First-principles data

| compound | symmetry | system | method | result | expt. |
|---|---|---|---|---|---|
| γ-CuBr | F-43m | +1.6% uniaxial strain along [110] | GGA-PBEsol | mass density 5.440 g/cm3; mean nearest-neighbor separation 2.422 Å; minimum distance from Cu to its nearest neighbors 2.422 Å; longest Cu–X distance (X = first-shell neighbor) 2.424 Å; average transverse strain -0.622 % | unstrained CuBr (F-43m): density 5.05 g/cm³ |
| Al2 La1 O6 Sc1 | I-42m, tetragonal | - | GGA-PBEsol | mass density 5.488 g/cm3; mean nearest-neighbor separation 1.971 Å; lattice constant a 5.211 Å; unit-cell edge length c 7.439 Å | - |